Simulation summary

According to r2SCAN+U, MgMnMo3O8 (P63mc) has a density of 5.64 g/cm^3 and a formation energy ΔEcp relative to the most competing phases of 67 meV atom⁻¹.

According to r2SCAN+rVV10, VGaCl3 (R3c, No. 161) has a density of 3.34 g/cm^3, a formation energy ΔEcp relative to the most competing phases of 125 meV atom⁻¹ and an energy of cohesion of 3.68 eV/atom.

At the rev-vdW-DF2 level, CuPt3Sn4Te4 (P1) shows a density of 9.61 g/cm^3, a formation energy ΔEcp relative to the most competing phases of 49 meV atom⁻¹ and a DOS(EF) of 0.32 per eV per atom.

At the DFT-r2SCAN level, WZr15O9N16 (P1, No. 1) shows a density of 6.13 g/cm^3 and an energy of cohesion of 7.10 eV/atom.